Calculated properties

[PBEsol on HSE06 geometries] hexagonal La2O3, substitutional C on the O site (C_O), charge 0, spin 1, on the O site with 6 La at a mean 2.73 Å, about C2h symmetry, nucleus: La with 7 O at 2.36 to 2.74 Å, 5.14 Å from the atom with the most spin, mean of 4 alike (remark: the isotropic part lacks core polarization): isotropic ¹³⁹La hyperfine coupling a = 3.38 MHz, axial ¹³⁹La hyperfine coupling b (A∥ = a + 2b) = 0.47 MHz